Computed values

Q: What does PBE+D3(BJ) give for trigonal Zn3S2Se (P3m1) ((11-20) plane strained biaxially by -1.2%)?
A: The directional harmonic mean hole mass ⟨1/m_h*⟩⁻¹ is 0.333 mₑ, the elastic strain energy is 2.536 meV/atom and the average in-plane normal stress (+ tensile, − compressive) is -1.671 GPa.

Q: What does GGA-PBEsol give for monoclinic YSc3InN5 (Cm) (-1.5% biaxial (010) strain at constant perpendicular cell length)?
A: The calculated electronic band gap is 0.62 eV.

Task: estimate the r²SCAN result for trigonal Mg2Cd4S3Se3 (P3m1) (pressure: 8 GPa).
Answer: dilatation ΔV/V -10.65 %

Task: estimate the GGA-PBE result for tetragonal SnSi4C5 (I-4m2).
Answer: incompressibility 191 GPa

Task: estimate the GGA-PBEsol result for ilmenite AgSbO3 (R-3) (remark: doubtful: it includes the strain energy of another functional's geometry).
Answer: formation enthalpy -1.05 eV per atom

Task: estimate the GGA-PBE result for trigonal Al2NP (P3m1).
Answer: a 3.486 Å, c 5.797 Å, D_calc 2.693 g/cm³ and average nearest-neighbor distance 2.036 Å

Task: estimate the DFT-LDA result for rock salt NaF (pressure: 3 GPa).
Answer: calculated electronic band gap 6.67 eV
In experiments on NaF (Fm-3m) at ambient pressure, the band gap is 11.0 eV.

Q: What does PBEsol+D3(BJ)-ATM give for tetragonal LiOH (P4/nmm) (ε = -2.4% along [110], all other strain components zero)?
A: The calculated electronic band gap is 4.32 eV.

Q: What does PET-MAD-S 1.6 (machine-learned potential) give for trigonal InGa2BP4 (P3m1) (P3m1 atomic arrangement with 40% mixed pairs)?
A: The cell volume per atom is 19.3 Å3/atom.

Q: What does PBEsol+D3(BJ) give for beta-MgCl2 (P-3m1) ((0001) plane strained biaxially by +1.5%)?
A: The lowest zone-center optical phonon frequency (negative if imaginary) is 171.7 cm⁻¹.

Q: What does HSE give for a free-standing 2D crystal of CrSBr (uniaxial strain of -1.2% in the sheet plane, transverse to the shortest primitive vector)?
A: The IP is 7.02 eV.

Task: estimate the RPBE result for rhombohedral KTaO3 (R-3).
Answer: directional harmonic mean hole mass ⟨1/m_h*⟩⁻¹ 2.646 mₑ

Task: estimate the vdW-DF-C09 result for trigonal Zn2SSe (P3m1).
Answer: G_VRH 25.80 GPa, E_Hill 69.44 GPa, stiffness matrix element C11 103.9 GPa, stiffness matrix element C12 59.22 GPa and stiffness matrix element C13 53.07 GPa

Task: estimate the GGA-PBE result for tetragonal YHF2 (P4/mmm).
Answer: stiffness matrix element C33 95.26 GPa, stiffness matrix element C44 7.97 GPa and Hill-averaged Poisson ratio 0.310

Q: What does GGA-PBEsol give for orthorhombic LiO4Cl (Cmcm) (remark: doubtful)?
A: The unit-cell parameter b is 7.203 Å.

Task: estimate the DFT-LDA result for tetragonal Sc2O2Se (I4/mmm).
Answer: cell volume per atom 14.0 Å3/atom